First-principles data

DFT (r2SCAN) run on CsCrH3 (space group No. 194) finished: computed E_gap = 0.00 eV